Calculated properties

- Al3Ir2Sc (#191): MACE-MPA-0 (machine-learned potential) E_form -0.8 eV per atom
- SnInAu (#31): r²SCAN+SOC E_form -0.2 eV per atom
- ZrTaNb (I4mm): r2SCAN E_form 0.1 eV per atom
- Os2Ca2Si2C (#12): LDA (remark: doubtful: it includes the strain energy of another functional's geometry) E_form -0.5 eV per atom